Computed values

Task: estimate the DFT-r2SCAN result for In₅Al₂P₄As₃ [R3m, #160] (+2.4% biaxial strain in (0001), no Poisson relaxation).
Answer: strain energy 14.30 meV per atom and mean biaxial stress (tension positive) 3.576 GPa

Task: estimate the DFT-PBEsol result for Mg3Zn2S3Se2 [R3m] (-0.75% uniaxial strain along [1-100]).
Answer: strain energy 0.244 meV per atom and uniaxial normal stress (compression negative) -0.461 GPa

Task: estimate the DFT-r2SCAN result for GeSi₃ [Pmma, #51] (+2% uniaxial deformation along [100], cell otherwise fixed).
Answer: strain energy 4.591 meV per atom and uniaxial normal stress (compression negative) 3.586 GPa

Task: estimate the GFN1-xTB (tight binding) result for zinc-blende AlAs [F4̄3m, #216] (shear strain of +3% between the [001] and [110] directions).
Answer: strain energy 2.302 meV per atom and shearing stress 1.135 GPa

Task: estimate the PET-OMAD-S+D3(BJ) (machine-learned potential) result for LiSn₂I₅ [C2, #5] (uniaxial strain ε = +2% along [100]).
Answer: strain energy 0.968 meV per atom and uniaxial normal stress (compression negative) 0.453 GPa

Task: estimate the r2SCAN+D3(BJ) result for t-Se (-2% isotropic strain within the (101̄0) plane).
Answer: strain energy 3.151 meV per atom and mean biaxial stress (tension positive) -0.906 GPa

Task: estimate the r2SCAN-L result for Sc₃Al₂N₅ [R3̄m, #166] (+3% isotropic strain within the (0001) plane).
Answer: strain energy 28.20 meV per atom and mean biaxial stress (tension positive) 14.79 GPa

Q: What does BEEF-vdW give for cubic antiperovskite Ca3GeO [Pm-3m] (+1.5% uniaxial strain along [001], other dimensions held)?
A: The strain energy is 1.546 meV per atom and the uniaxial normal stress (compression negative) is 1.609 GPa.

Task: estimate the SevenNet-0 (machine-learned potential) result for CrB-type NbB (+1.6% isotropic strain within the (001) plane).
Answer: strain energy 5.791 meV per atom and mean biaxial stress (tension positive) 4.839 GPa

Task: estimate the DFT-r2SCAN result for InAl₃N₄ [Amm2, #38] (-1.5% isotropic strain within the (001) plane).
Answer: strain energy 4.430 meV per atom and mean biaxial stress (tension positive) -3.991 GPa

Q: What does GFN1-xTB (tight binding) give for rock-salt TiN [Fm3̄m, #225] (+2% biaxial strain in (111), no Poisson relaxation)?
A: The strain energy is 13.13 meV per atom and the mean biaxial stress (tension positive) is 9.814 GPa.

Q: What does rVV10 give for InSiTe3 [P-31m] (+2.4% biaxial strain in the (0001) plane, other dimensions held)?
A: The strain energy is 10.17 meV per atom and the mean biaxial stress (tension positive) is 2.001 GPa.

Task: estimate the DFT-PBEsol result for Cu₂Al₂SeSTe₂ [C2, #5] (uniaxial strain ε = +3% along [010]).
Answer: strain energy 3.057 meV per atom and uniaxial normal stress (compression negative) 1.459 GPa

Task: estimate the DFT-PBEsol result for Ca₂AuBi [Fm3̄m, #225] (-0.75% isotropic strain within the (001) plane).
Answer: strain energy 1.059 meV per atom and mean biaxial stress (tension positive) -0.812 GPa

Q: What does DFT-PBEsol give for Sr₂RuH₆ [Fm3̄m, #225] (+2% isotropic strain within the (001) plane)?
A: The strain energy is 3.437 meV per atom and the mean biaxial stress (tension positive) is 2.276 GPa.

Q: What does MACE-MPA-0 (machine-learned potential) give for Cu₂ZnZrSe₄ [I4̄2m, #121] (shear strain of +3% between the [001] and [100] directions)?
A: The strain energy is 0.583 meV per atom and the shearing stress is 0.269 GPa.